DFT results

crystal; space group; case; theory; strain energy [meV/atom]; ⟨σ∥⟩ (tension positive) [GPa]
NaRb2P; No. 194; +1.5% biaxial strain in the (0001) plane; DFT (PBEsol); 1.422; 0.505